Calculated properties

With r²SCAN on r²SCAN+rVV10 geometries, we obtain for a surface Cu atom (bonded to 8 Cu, and to Cl of the adsorbate; 0.1 Å above the adsorbate-free surface's top heavy atom; one of 6 alike) beside reacted SiCl4 (split into Cl3Si (on Cu) and Cl (on Cu)) on bare Cu(100) (coverage 0.99 per nm²) (remark: other products may be lower) a Bader charge of Cu (ground state) of 0.13 e, a Bader charge of Cu (with the core hole, counting its charge) of 0.62 e and a range of the initial-state Cu 2p3/2 shifts over the like atoms (highest less lowest) of 0.06 eV.